DFT results

monoclinic Ca7Co4N12Na5 (#5) by r2SCAN meta-GGA -> abs((N_↑ − N_↓)/(N_↑ + N_↓)) at E_F 12 %, ferromagnetic stabilization energy relative to the lowest competing magnetic order -22.9 meV per magnetic atom
BaW4B4 (I-42m) by r2SCAN meta-GGA -> abs((N_↑ − N_↓)/(N_↑ + N_↓)) at E_F 28 %, ferromagnetic stabilization energy relative to the lowest competing magnetic order -54 meV per magnetic atom
MnCoGe (Pnma) by r2SCAN meta-GGA -> abs((N_↑ − N_↓)/(N_↑ + N_↓)) at E_F 84 %